Simulation summary

When substitutional arsenic on the gallium site (AsGa) in wurtzite gallium(III) nitride (P63mc) (charge +1, spin 1/2, about C3v symmetry, nucleus: Ga with 4 N at 1.95 Å, 3.03 Å from the atom with the most spin) is calculated with r²SCAN on HSE06 geometries (remark: this charge is never the stable one; the isotropic part lacks core polarization; in a test radical the isotropic part was over 25% off the all-electron value), the gallium-69 contact hyperfine constant is -9.67 MHz and the ⁶⁹Ga anisotropic hyperfine parameter b (A∥ = a + 2b) is 0.50 MHz.